Q: What does DFT-r2SCAN give for CaCdF4 (P4/mmm)?
A: The formation energy per atom is -3.4 eV/atom.